First-principles data

When the (110) surface of CdF2 (P42/mnm) (7.2 Å film) is calculated with HSE, the EA is 4.85 eV. Experimentally, CdF2 (fluorite, Fm-3m) has an electron affinity of 4 eV (single crystal, photoemission yield). We ran GGA-PBEsol on a Zr-on-Co substitution in inverse Heusler Fe2CoGe (1 in 8) and found that its energy of substitution is 0.95 eV. When intermetallic Co5Cu (P-6m2) is calculated with HSE (remark: doubtful: it includes the strain energy of another functional's geometry), the enthalpy of formation is 0.03 eV per atom. When a neutral In monovacancy (next to 2 Cl and 4 I) in In4ClI3 (Cmmm) (32-atom cell, from the pure elements) is calculated with GGA-PBEsol (remark: doubtful: the cell's symmetry or starting geometry may have kept it from a lower structure), the defect formation energy is 0.34 eV. We ran HSE on the (100) surface plane of tantalum niobium germanide Ta4NbGe3 (I4/mcm) (10.1 Å film) and found that its WF is 4.46 eV. When intermetallic Fe2PtNi(100) (I4/mmm) (5.5 Å film) is calculated with BEEF-vdW, the electronic DOS in a window of about ±0.2 eV centered on the Fermi energy is 1.028 states/eV per atom, the spin polarization P close to the Fermi level is -67.21 % and the maximum local spin moment is 3.064 Bohr magnetons. We ran HSE06+D3 on the iron tantalum niobium sulfide FeTaNbS6 (P1) and found that its theoretical energy band gap is 1.88 eV. We ran r²SCAN on intermetallic CoPd3 (R-3m) and found that its electronic DOS in a window of about ±0.2 eV centered on the Fermi energy is 0.868 states/eV per atom, its average Fermi velocity is 4.134 10⁵ m/s, its spin polarization P close to the Fermi level is -59.57 % and its maximum local spin moment is 2.188 Bohr magnetons. In experiments on CoPd3 (phase not stated), the ordered moment is 1.92 μB (for Co, neutron diffraction). When a Li-on-Pd substitution (site 2 of 2) in D022 VPd3 (1 in 24) is calculated with HSE, the electronic DOS in a window of about ±0.4 eV centered on the Fermi energy is 0.389 states/eV per atom, the spin polarization P close to the Fermi level is 1.68 % and the maximum local spin moment is 2.227 Bohr magnetons. We ran GGA-PBEsol on intermetallic Mn2Fe(001) (C2/c) (9.8 Å film) and found that its surface energy σ is 3.22 J m⁻². When intermetallic VMn2Zn (P4/mmm) is calculated with SevenNet-l3i5 (machine-learned potential) (remark: doubtful: it relaxed to a cell whose proportions differ from the given one's by over 8%), the second-order elastic constant C44 is 77.41 GPa, the Hill-averaged Poisson ratio is 0.343, the isotropic aggregate VP is 5.046 km s⁻¹, the polycrystalline transverse sound velocity is 2.466 km s⁻¹ and the Debye characteristic temperature from elastic data is 355.9 K. When the (001) surface of Mg5Rh4Ga2 (P-1) (7.5 Å film) is calculated with optB86b-vdW, the electronic DOS in a window of about ±0.2 eV centered on the Fermi energy is 0.437 states/eV per atom. When a neutral Pd-on-Ni antisite in SrPdNiZn (R3m) (32-atom cell) is calculated with r²SCAN, the average outward displacement of the defect's nearest neighbors is 0.026 Å and the largest displacement of a host atom is 0.058 Å. We ran GGA-PBEsol on the (101) surface plane of hafnium iridium arsenide Hf4IrAs (P4/mcc) (6.3 Å film) and found that its theoretical energy band gap is 0.00 eV. We ran r²SCAN on InGa4As3Sb2(11-20) (R3m) (6.3 Å film) and found that its surface energy σ is 0.60 J m⁻². We ran GGA-PBEsol on Ag2CdSiS4(100) (I-42m) (11.0 Å film) and found that its surface energy σ is 0.68 J m⁻². When the platinum palladium germanide Pt2PdGe (C2/m) is calculated with GGA-PBEsol, the volume is 14.9 Å3/atom. When intermetallic CaAu2Al(11-20) (R-3m) (6.7 Å film) is calculated with HSE (remark: doubtful), the electronic DOS in a window of about ±0.2 eV centered on the Fermi energy is 0.329 states/eV per atom. We ran r²SCAN+rVV10 on a neutral Zr-on-Hf antisite in Hf2Zr2C3 (P-1) (28-atom cell) and found that its electronic DOS in a window of about ±0.4 eV centered on the Fermi energy is 0.315 states/eV per atom. We ran HSE on SrLaAgSTe2(010) (Cmcm) (21.6 Å film) and found that its theoretical energy band gap is 1.79 eV. We ran GGA-PBEsol on Zr2Zn3Ga3 (Pmmm) and found that its electronic DOS in a window of about ±0.4 eV centered on the Fermi energy is 0.259 states/eV per atom. We ran r²SCAN+rVV10 on the (100) surface of TaCo4Al3 (I4/mmm) (8.2 Å film) and found that its magnetic moment per atom is 0.35 μ_B/atom. When the (001) surface plane of barium strontium germanide BaSrGe3 (Cmcm) (8.4 Å film) is calculated with r²SCAN, the WF is 3.07 eV. We ran PET-OMat-S (machine-learned potential) on intermetallic La3Ir3Ga2 (Cmcm) and found that its bulk modulus K is 83 GPa.